Computed values

Within r2SCAN, orthorhombic Pd₅NiGe₃ (Amm2, no. 38) (ε_biax = -2.4% in the (001) plane, all other strains zero) is found to have an average DOS within approximately ±0.2 eV of the Fermi level of 0.216 states/eV per atom, an E_strain of 20.78 meV atom⁻¹ and a mean in-plane stress (negative in compression) of -10.01 GPa.
monoclinic C₂GeSi (C2/m, no. 12) (P = 3 GPa) was studied in GFN1-xTB (tight binding), where its average DOS within approximately ±0.2 eV of the Fermi level equals 0.197 states/eV per atom.